a-In-Zn-O (cation ratio In:Zn = 1:3), In atom (bonded to 5 O; 3.87 Å from the defect) at an O vacancy holding one H (charge -1; as H on metal; the missing O was bonded to 2 In and 2 Zn; nearest metals Zn at 1.8 Å, In at 2.0 Å, In at 2.3 Å, Zn at 2.4 Å and Zn at 3.3 Å); HSE06 on r2SCAN geometries (remark: such values missed their lab check, which had only other elements; a learned potential made the glass; it may ionize in a larger cell; metals trap two of the electrons, and in HSE06 such forms are almost never as stable as charge +1); quadrupole coupling C_Q of ¹¹⁵In 89 MHz
amorphous mixed oxide of indium, gallium and zinc in the atomic proportions 3:1:2, In atom (bonded to 6 O; 3.96 Å from the defect) at an O vacancy (charge 0; the missing O was bonded to 2 In and 1 Ga; nearest metals In at 1.7 Å, In at 1.9 Å, Ga at 2.3 Å, In at 3.3 Å and In at 3.7 Å); LAK on r2SCAN geometries (remark: such values missed their lab check, which had only other elements; a learned potential made the glass; it may ionize in a larger cell); quadrupole coupling C_Q of ¹¹⁵In -197 MHz
amorphous In-Zn oxide (In:Zn = 5:1), In atom (bonded to 6 O; 3.90 Å from the defect) at an O vacancy holding two H (charge +2; as one H on metal and a hydroxyl; the missing O was bonded to 4 In and 1 Zn; nearest metals Zn at 2.0 Å, In at 2.3 Å, In at 2.6 Å, In at 2.7 Å and In at 2.8 Å); LAK on r2SCAN geometries (remark: such values missed their lab check, which had only other elements; a learned potential made the glass); quadrupole coupling C_Q of ¹¹⁵In -162 MHz
amorphous-phase InGaZnO4, In atom (bonded to 5 O; 3.42 Å from the defect) at an O vacancy holding one H (charge -1; as H on metal; the missing O was bonded to 1 In, 1 Ga and 1 Zn; nearest metals In at 1.9 Å, Ga at 2.1 Å, Zn at 2.1 Å, Ga at 2.8 Å and Ga at 3.2 Å); DFT-r2SCAN (remark: such values missed their lab check, which had only other elements; a learned potential made the glass; it may ionize in a larger cell; metals trap two of the electrons, and in HSE06 such forms are almost never as stable as charge +1; the sign means little, as η is near 1); quadrupole coupling C_Q of ¹¹⁵In 116 MHz; field-gradient asymmetry η 0.94
a-In-Ga-O (cation ratio In:Ga = 3:1), In atom (bonded to 6 O; 2.62 Å from the defect) at interstitial H (charge -1; as a hydroxyl; nearest metals In at 2.6 Å, In at 2.6 Å, In at 2.6 Å, In at 2.8 Å and In at 3.1 Å); LAK on r2SCAN geometries (remark: such values missed their lab check, which had only other elements; a learned potential made the glass; it may ionize in a larger cell; metals trap two of the electrons, and in HSE06 such forms are almost never as stable as charge +1; includes a lasting rearrangement of the glass); quadrupole coupling C_Q of ¹¹⁵In -146 MHz
amorphous mixed oxide of indium, gallium and zinc in the atomic proportions 4:2:3, In atom (bonded to 5 O at 2.07 to 2.27 Å), quenched, defect-free, sample ID 4; DFT-r2SCAN (remark: such values missed their lab check, which had only other elements; a learned potential made the glass); quadrupole coupling C_Q of ¹¹⁵In 202 MHz; field-gradient asymmetry η 0.76
amorphous mixed oxide of indium, gallium and zinc in the atomic proportions 4:1:1, In atom (neighbours O at 2.06, 2.25, 2.26, 2.27 and 2.29 Å; H at 1.83 Å; nearest metal Zn at 3.12 Å; 1.83 Å from the defect) at interstitial H (charge -1; as H on metal; nearest metals In at 1.8 Å, In at 2.0 Å, In at 2.9 Å, In at 3.0 Å and Ga at 3.0 Å); HSE06 on r2SCAN geometries (remark: such values missed their lab check, which had only other elements; a learned potential made the glass; usually not the lowest form at this charge); quadrupole coupling C_Q of ¹¹⁵In -348 MHz; field-gradient asymmetry η 0.26
amorphous In2O3, In atom (neighbours O at 2.08, 2.09, 2.12, 2.20 and 2.46 Å; nearest metal In at 3.26 Å; 3.09 Å from the defect) at interstitial H (charge +1; as a hydroxyl; nearest metals In at 2.9 Å, In at 2.9 Å, In at 2.9 Å, In at 3.1 Å and In at 3.1 Å); LAK on r2SCAN geometries (remark: such values missed their lab check, which had only other elements; a learned potential made the glass); quadrupole coupling C_Q of ¹¹⁵In 201 MHz; field-gradient asymmetry η 0.25